First-principles data

Cs2Sn2IBr4Cl [P4/mmm], 2 + 2 superlattice / r2SCAN / mass density 4.030 g/cm3 / ⟨dNN⟩ 3.111 Å / unit cell dimension a 5.851 Å / c 23.71 Å / average bond length from I to its 2 closest atoms 3.190 Å / average bond length from Cl to its 2 closest atoms 2.738 Å
BiSbTe3, sheet, bilayer, one layer rotated by 180°, Te directly above Te / LDA / electron affinity (EA) 4.59 eV
orthorhombic PdSi / PBE (remark: doubtful: it includes the strain energy of another functional's geometry) / ΔEf -0.53 eV per atom [experiment: formation enthalpy -57.8 kJ/mol]
WSTe, sheet, two monolayers stacked with a 180° twist, sulfur over hollow sites / PET-OMAD-S+D3(BJ) (machine-learned potential) / binding energy per unit area between the two layers 1.024 J m-2